Calculated properties

[hybrid DFT (HSE06)] rutile TiO2, Re substituting for Ti, charge 0, spin 3/2, about D2h symmetry, nucleus: Ti with 6 O at 1.93 to 1.99 Å, 3.58 Å from the atom with the most spin, mean of 4 alike (remark: not checked against measurements): CQ(⁴⁷Ti) = -19.7 MHz, quadrupole asymmetry parameter = 0.44